First-principles data

Within HISS, V_{O}-C_{O} in baddeleyite-type hafnium oxide (first O site 4-coordinate by Hf, mean 2.20 Å, second O site 3-coordinate by Hf, mean 2.08 Å, spin-only moments 1 μB (charge +1) and 0 μB (charge 0)) (remark: one charge is never the lowest (negative U); such values missed their lab check) is found to have a relaxation energy (charge +1, from the geometry of charge 0) of 1.08 eV, a Huang Rhys factor (charge +1, from the geometry of charge 0) of 34, an effective phonon energy (charge +1, along the +1/0 configuration coordinate) of 26 meV, a relaxation energy (charge 0, from the geometry of charge +1) of 1.13 eV, a Huang Rhys factor (charge 0, from the geometry of charge +1) of 33 and an effective phonon energy (charge 0, along the +1/0 configuration coordinate) of 28 meV.
Within r²SCAN-D4//ωB97X-D3(BJ), the encounter complex in the gas-phase protolytic reaction of YCl₃ with HI yielding YCl₂I and HCl (S = 0) (remark: not checked against measurements) is found to have an enthalpy at 298 K relative to the separated reactants of -52.6 kJ/mol.
Within rev-vdW-DF2, the reaction N2O* → NO* + N* on Ru(0001) precovered with 1.9 chd per nm² (1.59 nm² cell, chd: 1,3-cyclohexadiene) (remark: this method missed its lab check on clean surfaces' barriers; the clean surface's value is doubtful; the clean surface's cell may differ in width) is found to have an energy of the transition state less that on the clean surface, both relative to the gas of -0.22 eV.
Within HSE, S_{N}-Ca_{Ga} in wurtzite gallium nitride (total magnetization (μB): 1 for q = +1, 0 for q = 0) (remark: such energies were too low in their lab check) is found to have a vertical emission energy if radiative (electron capture at charge +1) of 2.31 eV and a vertical photoionization energy (hole release from charge +1) of 0.90 eV.